Calculated properties

Formula & Symmetry & Case & Method & Remark & Result \\
\hline
gaseous ZnMe(OiPr) & - & name: isopropoxo(methyl)zinc & binary-encounter-Bethe (BEB) theory on G0W0 levels//ωB97X-D3(BJ) & this method missed its lab check & maximum total ionisation cross section by electron impact 16.5 Å² \\
Si & Fd$\bar{3}$m & interstitial Ti at a vacancy Frank partial dislocation, Burgers vector 1/3⟨111⟩, line along ⟨110⟩, fault plane (111), core structure: 5/7 ring, with every atom fourfold, one defect per 15.4 Å of line & HSE06 on r²SCAN geometries & the same calculation in r2SCAN missed its lab check & defect–dislocation interaction energy at defect charge q = +1, with attraction counted as positive 0.63 eV; defect–dislocation interaction energy at defect charge q = 0, with attraction counted as positive 1.11 eV \\
ZnInGaO$_4$ & R3m & Sb$_{Ga}$, ordered model, q = +2, n$_{def}$ = 1×10²⁰ cm⁻³, without phonon-carrier scattering & r²SCAN + T-matrix and Boltzmann transport & this method missed its lab check on dopants that give free carriers; the real, disordered material conducts heat much less well & avg. phonon-defect scattering rate (ΔM only, f = 1.5 THz) 0.36 ns⁻¹ \\
4H-SiC & P6$_3$mc & C$_{Si}$-F$_{C}$ associate, 4H polytype, charge +2, spin 1/2, on the hexagonal site of Si and the quasi-cubic site of C, about Cs symmetry, nucleus: C with 1 C at 1.57 Å and 3 Si at 1.92 to 1.97 Å, 1.57 Å from the atom with the most spin & r²SCAN on HSE06 geometries & in a test radical the isotropic part was over 25% off the all-electron value & isotropic ¹³C hyperfine coupling constant -21.0 MHz; anisotropic ¹³C HFC A$_{aniso}$ (A∥ = A$_{iso}$ + 2A_aniso) -0.57 MHz \\
In-Ga-Zn oxide (amorphous, 1:1:2 metal atomic ratio) & - & O atom (neighbours Ga at 1.85 Å (which has 4 O), Zn at 1.99 Å (3 O), Zn at 2.07 Å (3 O), Zn at 2.10 Å (4 O); 2.45 Å from the defect) at an O vacancy (charge 0; the missing O was bonded to 1 Ga and 3 Zn; nearest metals Ga at 1.4 Å, Zn at 1.7 Å, Zn at 1.7 Å, Zn at 2.3 Å and Zn at 3.3 Å) & DFT (r2SCAN) & not checked against measurements; a learned potential made the glass; with the core hole its sign may differ & initial-state oxygen 1s core-electron binding energy minus its mean value in the film without defects 0.23 eV; initial-state O 1s core-level binding energy shift relative to the same atom in the defect-free structure 0.42 eV \\
amorphous GeS2 & - & reaction S-S + H2O → S-OH + H-S of one molecule with one S-S bond, at one 2.02 Å bond picked as typical, with the attacked S bonded to 1 S and 1 Ge, and the leaving S to 1 S and 1 Ge at an angle of 105° to the bond & PBE0-D3(BJ) on r²SCAN+rVV10 geometries & a learned potential made the glass & calculated band gap E$_g$ at Γ of the pristine host (no molecule present) 3.00 eV; calculated zone-centre energy gap of the cell before the neighbouring molecule reacts 2.99 eV; calculated cell bandgap at the Γ point after the reaction 3.02 eV \\
vapor-phase oxidative addition (OA) step Pt(CH$_2$CHCH$_2$)$_2$ + H$_2$O → PtH(CH$_2$CHCH$_2$)$_2$(OH) & - & - & transition-state theory with Eckart tunneling on ωB97M-V//ωB97X-D3(BJ) & this method missed its lab check on rates; part of the path wasn't followed, so the barrier may be higher; may be far slower at low pressure & log10 of the reaction efficiency k/k$_{coll}$ at 100 °C in the high-pressure limit -31.5; log10 of the reaction efficiency k/k$_{coll}$ at 200 °C in the high-pressure limit -25.6; log10 of the reaction efficiency k/k$_{coll}$ at 300 °C in the high-pressure limit -21.7; log10 of the reaction efficiency k/k$_{coll}$ at 400 °C in the high-pressure limit -19.0 \\
tetragonal SrTiO$_3$ & - & Tc$_{Ti}$, charge state +3 & DFT (r2SCAN) & such values missed their lab check, which had only other elements & initial-state Sr 3d core-level binding-energy shift relative to the perfect crystal, averaged over 2 atoms 3.4 Å from the defect center 0.04 eV; initial-state Sr 3d core-level binding-energy shift relative to the perfect crystal, averaged over 6 atoms 3.5 Å from the defect center 0.02 eV; initial-state Ti 2p core-level shift ΔE$_B$ with respect to the perfect crystal for the atom at 4.0 Å from the defect centre -0.02 eV; initial-state Ti 2p core-level shift ΔE$_B$ with respect to the perfect crystal for the atom at 5.5 Å from the defect centre 0.08 eV \\
interstitial B at the (112)[1-10] symmetric tilt grain boundary in C11b MoSi2 & - & one solute atom per 0.82 nm² & DFT (r2SCAN) & not checked against measurements & free-surface segregation energy ΔE$_{seg}$^FS in MoSi$_2$, relative to the solute on an interstitial bulk site, for the most stable site on either fracture surface (negative = segregation favored) -2.00 eV \\
alpha-Al$_2$O$_3$ & - & C$_{O}$-F$_{O}$ associate, charge +1, spin 1, about C1 symmetry, nucleus: C with 4 Al at 1.93 to 2.10 Å, part of the defect and with the most spin & hybrid DFT (HSE06) & the ground state is unsure & isotropic ¹³C hyperfine coupling constant 20.2 MHz; anisotropic ¹³C HFC A$_{aniso}$ (A∥ = A$_{iso}$ + 2A_aniso) -34.6 MHz; local spin population from Voronoi analysis 1.423 electrons; site-projected net spin of s character (PAW sphere) 0.032 electrons; local p-channel spin population (PAW-sphere projection) 0.753 electrons \\
sulfur at the coincidence-lattice interface between the (111) face of Cu and the (110) face of W & - & solute coverage 1 atom per 1.11 nm², 10:8 coincidence cell, 5.3° rotation, W strained -0.3% and -2.3% & DFT (r2SCAN) & not checked against measurements; an idealized interface, with no sites tried inside the W & lowest segregation energy, referenced to a substitutional site in bulk Cu (negative values favour segregation) -0.58 eV \\
Janus monolayer Sn$_2$STe of SnS type with Sn–S in the top sublayer and Sn–Te in the bottom sublayer & - & in a form that is relaxed from a start with the two planes slid opposite ways, and the metals close together between the chalcogens, on the polar form's lattice & DFT (r2SCAN) & not checked against measurements; the gap closes away from the polar form, so it's sensitive to the k-mesh & energy measured from that of the polar phase 25.93 meV per 4-atom cell \\
flat-held layered hexagonal AlN containing P substituents on 2.08% of anion sites & - & Al$_{48}$PN$_{47}$ supercell, zero stress & DFT-PBEsol & not checked against measurements & unit-cell parameter a 3.315 Å; c-axis lattice parameter 4.185 Å \\
bare β-Si3N4(10-10) & - & C atom (in C6H17HfN3; bonded to 2 H and N, and to N of the surface) of reacted Hf(NMe2)4 (split into C6H17HfN3 (on N and Si), H (on N) and C2H6N (on Si)), coverage 0.76 per nm² & r²SCAN+rVV10 & other products may be lower & d(C–H) 1.10 Å; d(C–N) 1.45 Å; carbon–nitrogen bond distance to the surface 1.46 Å; z − z(top heavy atom of the adsorbate-free surface) 1.4 Å \\
hydroxylated β-Ga2O3(010), with 5.8 terminal OH and 5.8 bridging OH per nm² & - & etch step *Ga + *OH + HF(g) + H2O(g) → *Ga-F + H2O(g) + H2O(g) (HF turning OH into H2O, with H2O as the proton's relay), 1.37 nm² cell & r²SCAN+rVV10 & - & newly formed Ga–F bond distance in the product state 1.87 Å \\
splitting of adsorbed Al(CH$_3$CH(CH$_2$)CH$_3$)2I into surface-bound Al(CH$_3$CH(CH$_2$)CH$_3$)2 and one iodine adatom on the aluminum-terminated (110) face of Al$_3$Ti & - & - & RPBE//rev-vdW-DF2 & no saddle, as the path falls straight to the products; further bonds break past the saddle & top of the proposed energy profile, referenced to the adsorbed reactant 0.07 eV; highest energy on the proposed pathway, relative to the vapour-phase reactant 0.03 eV \\